Simulation summary

## interstitial O in amorphous In-Ga oxide (In:Ga = 1:5), at a site where it rests at charge 0 as a peroxide ion, with O bonded to Ga at 2.00 Å, Ga at 2.09 Å, and O bonded to Ga at 1.87 Å, Ga at 1.99 Å
DD-PBE0 results
remark: a learned potential made the glass; not checked against measurements, and a related check on crystals missed; one site in one model; includes a lasting rearrangement of the glass
trap depth E_c − E_t (0/2−): 1.86 eV
trap level E_t − E_v (0/2−): 2.52 eV